Zn2InSbO6 in R3, rhombohedral by an optimally tuned hybrid with spin-orbit coupling => theoretical electronic band gap 3.64 eV